Simulation summary

Task: estimate the r2SCAN result for interstitial H near the interface of SiO2 on relaxed Si0.25Ge0.75(001) (2.8 Å into the amorphous SiO2 from interface 2, bonded to 1 Ge at charge +1, bonded to 1 H at charge -1) (remark: one site in one model; one charge is only metastable; the defect moves or rebonds away from this site; its depth differs with its charge; the same calculation in HSE06 missed its lab check).
Answer: Fermi level position above the Si0.25Ge0.75 VBM where the stable charge state changes between +1 and 0 -0.13 eV